DFT results

- VCrFe2 (F-43m), (110) surface, 6.0 Å film: DFT (PBEsol) (remark: doubtful) magnetization M 0.65 μ_B/atom
- tetragonal BaO3Ti (P4mm): HSE06 hybrid DFT unit-cell parameter a 3.955 Å, unit-cell parameter c 4.109 Å; vs experiment: a = 3.99, c = 4.03 Å (tetragonal perovskite)
- AuBiCuIn(11-20) (P3m1), slab thickness = 4.3 Å: DFT-LDA (remark: doubtful) D(E) averaged from about 0.2 eV below to about 0.2 eV above EF 0.580 states/eV per atom
- MgZrCo (Cmcm): DFT-LDA D(E) averaged from about 0.4 eV below to about 0.4 eV above EF 0.721 states/eV per atom
- Fe5Hf (F-43m), nickel replacing iron (NiFe) (16-fold site), sublattice concentration 1/20: HSE06 hybrid DFT D(E) averaged from about 0.4 eV below to about 0.4 eV above EF 0.371 states/eV per atom, DOS spin polarization near EF -9.48 %, total spin moment per cell 49.96 Bohr magnetons, maximum atom-resolved spin moment 3.253 Bohr magnetons
- hexagonal Mn3Sn (P63/mmc), indium replacing tin (InSn), sublattice concentration 1/6: DFT-LDA (remark: doubtful: it includes the strain energy of another functional's geometry) energy of substitution -1.33 eV
- BCoMg (P4/nmm): DFT (PBEsol) C33 110.5 GPa, C44 89.74 GPa, Poisson's ratio from the Hill-averaged bulk and shear moduli 0.201, longitudinal wave speed cL in a polycrystal 6.871 km/s, S-wave velocity of the polycrystalline material 4.202 km/s, Debye temperature ΘD from the average sound velocity 613.3 K
- CeAgCd2 (Fm-3m), (110) surface, 5.0 Å film: HISS (remark: doubtful: it includes the strain energy of another functional's geometry) specific surface energy 0.73 J/m^2
- Ir6Mg5Ti(001) (Immm), slab thickness = 19.5 Å: r2SCAN+D3(BJ) (remark: doubtful: it includes the strain energy of another functional's geometry) specific surface energy 2.28 J/m^2
- GaPdSc(11-20) (P-6m2), slab thickness = 10.9 Å: HSE06 hybrid DFT D(E) averaged from about 0.2 eV below to about 0.2 eV above EF 0.456 states/eV per atom
- Fr2Ni3S4 (Fmmm), neutral nickel vacancy (VNi) (site 1 of 2), 36-atom supercell: DFT (PBEsol) calculated largest gap near EF 0.512 eV, calculated highest occupied to lowest unoccupied eigenvalue gap 0.058 eV
- AgCd2AlS4 (I-42m), (100) surface, 8.6 Å film: DFT-LDA E_vac − E_VBM 6.19 eV
- LiAuP2 (C2/m), Zn substituting for Au, 1 in 12: HSE06 hybrid DFT calculated largest gap near EF 0.575 eV, calculated highest occupied to lowest unoccupied eigenvalue gap 0.000 eV
- Nb2Sn3 (Cmce), (110) surface, 11.2 Å film: DFT (PBEsol) electron work function 4.45 eV
- Mo2Ru3W(11-20) (P-6m2), slab thickness = 8.2 Å: r2SCAN meta-GGA electron work function 4.18 eV
- AgSr2(010) (C2/m), slab thickness = 8.6 Å: r2SCAN meta-GGA specific surface energy 0.53 J/m^2
- Pt2Te3 (R-3c), neutral tellurium vacancy (VTe), 30-site supercell, μ_Te at the Te-rich limit: r2SCAN meta-GGA ΔEf 1.68 eV
- B6NbSc2 (P6/mmm): rSCAN D(E) averaged from about 0.4 eV below to about 0.4 eV above EF 0.170 states/eV per atom
- Cs2BaI4 (C2/m), (010) surface, 10.2 Å film: r2SCAN meta-GGA electron affinity (EA) 1.76 eV
- tetragonal O4TiZn2: DFT-LDA (remark: doubtful: it includes the strain energy of another functional's geometry) E_form -2.45 eV atom⁻¹; vs experiment: formation enthalpy = -1649.8 kJ/mol (tetragonal, 298 K)
- AuNiTaTi (P4mm): HSE06 hybrid DFT (remark: doubtful: it includes the strain energy of another functional's geometry) E_form -0.34 eV atom⁻¹
- HfN3Y2 (P-3m1), tantalum replacing hafnium (TaHf), sublattice concentration 1/4: r2SCAN meta-GGA unit-cell parameter a 3.335 Å, unit-cell parameter c 8.272 Å, ⟨d⟩ from the doped site to its 6 NNs 2.253 Å, per-atom volume change ΔV/V0 -1.045 %
- Bi2O2Se3Sr2(010) (C2/m), slab thickness = 6.1 Å: PET-OMAD-S (machine-learned potential) specific surface energy 0.82 J/m^2
- CoPdTi4 (P4/mmm): DFT (PBEsol) lowest zone-centre optic mode frequency (negative when imaginary) 110.4 cm⁻¹
- CPSc3(110) (Cmcm), slab thickness = 10.0 Å: HSE06 hybrid DFT (remark: doubtful: it includes the strain energy of another functional's geometry) specific surface energy 1.72 J/m^2
- YCuIn5 (P4/mmm), neutral In-on-Cu antisite, 28-atom cell: N12 D(E) averaged from about 0.4 eV below to about 0.4 eV above EF 0.389 states/eV per atom
- LaNbPO (P4/nmm), (100) surface, 6.0 Å film: r2SCAN meta-GGA mean nearest-neighbor separation 2.383 Å, slab thickness d between the centres of the outermost atoms 4.058 Å, minimum atomic pair distance r_min 2.256 Å
- pyrite-type O2Rh(110), slab thickness = 10.2 Å: r2SCAN meta-GGA electron work function 5.68 eV
- B2CRh2U (Fmmm): MGGAC D(E) averaged from about 0.4 eV below to about 0.4 eV above EF 0.392 states/eV per atom, DOS spin polarization near EF 43.44 %, maximum atom-resolved spin moment 2.376 Bohr magnetons
- CoH6KRb2 (Fm-3m): PET-OMat-S+D3(BJ) (machine-learned potential) E_form -0.28 eV atom⁻¹
- P4Sn3(11-20) (R-3m), slab thickness = 6.1 Å: AM05 electron work function 4.26 eV
- Al3V2(001) (P4132), slab thickness = 11.6 Å: HSEsol electron work function 4.27 eV